Simulation summary

r²SCAN on HSE06 geometries predicts that the N_O–Nb_Hf pair in monoclinic HfO₂ [No. 14] (charge -1, spin 1/2, on the O site with 4 Hf at a mean 2.20 Å, about C1 symmetry, nucleus: O with 2 Hf at 2.03 to 2.12 Å and 1 Nb at 2.10 Å, 2.1 Å from the atom with the most spin) has a net spin on the atom (in its Voronoi cell) of 0.030 electrons.

r²SCAN on HSE06 geometries predicts that Ga on Si's site next to a vacancy of C in 4H-SiC [P63mc] (4H polytype, charge 0, spin 1/2, on the hexagonal site of Si and the quasi-cubic site of C, about Cs symmetry, nucleus: C with 4 Si at 1.87 to 1.89 Å, 1.87 Å from the atom with the most spin, mean of 2 alike) has a net spin on the atom (in its Voronoi cell) of 0.039 electrons.

PBEsol on HSE06 geometries gives a substitutional Au atom neighboring a vanadium interstitial defect in c-Si (charge +2, spin 1, about C2v symmetry, nucleus: Si with 3 Si at 2.35 to 2.39 Å, 1 V at 2.45 Å and 1 Au at 2.48 Å, 2.45 Å from the atom with the most spin, mean of 2 alike) a net spin on the atom (in its Voronoi cell) of -0.013 electrons.

r²SCAN on HSE06 geometries gives Cr on Hf's site in HfZrO4 [Pc] (polar orthorhombic phase, Hf and Zr in alternate (001) planes, charge -2, spin 2, about C1 symmetry, nucleus: O with 2 Zr at 2.06 to 2.18 Å and 1 Hf at 2.11 Å, 2.5 Å from the atom with the most spin) a net spin on the atom (in its Voronoi cell) of 0.040 electrons.